Compound, Case, Functional, Remark, Electron barrier shift ΔΦe at the upper interface (nonstoichiometric minus stoichiometric) [eV]
shorted FeCAP made of (001)-oriented Pca21 Hf₀.₅Zr₀.₅O₂ and W(110) electrodes, "8 cation planes thick, ordered alloy, bcc W strained to fit the film, abrupt single-domain model, polarization counted from cubic fluorite, with 1 O removed for each outermost cation at its top interface, polarized away from the top interface", RPBE on r2SCAN+rVV10 geometries, not checked against measurements, -0.10